Simulation summary

| Formula | System | Theory | Remark | ΔE<sub>B</sub>(O 1s, initial state) with respect to the pristine-film O average [eV] | O 1s binding energy shift without final-state effects, relative to the same atom in the absence of the defect [eV] |
|---|---|---|---|---|---|
| InGaZnO<sub>4</sub> (amorphous) | O atom (bonded to 1 In, 1 Ga and 1 Zn; 2.88 Å from the defect) at interstitial H (charge +1; as a hydroxyl; nearest metals In at 2.5 Å, In at 2.7 Å, In at 2.7 Å, Ga at 2.7 Å and Ga at 2.8 Å) | r²SCAN | not checked against measurements; a learned potential made the glass; without the cell's charged background, about 0.2 eV higher per unit of positive charge; with the core hole its sign may differ | -0.16 | 0.05 |
| amorphous indium gallium zinc oxide with an atomic ratio of In:Ga:Zn = 2:3:1 | O atom (bonded to 2 Ga; to 2 Ga and 1 Zn without the defect; 2.51 Å from the defect) at an O vacancy holding two H (charge 0; as two H on metals; the missing O was bonded to 1 In and 2 Ga; nearest metals Ga at 1.8 Å, In at 2.1 Å, Ga at 2.5 Å, Zn at 3.3 Å and Ga at 3.4 Å) | r²SCAN | not checked against measurements; a learned potential made the glass; with the core hole its sign may differ | -0.57 | -0.01 |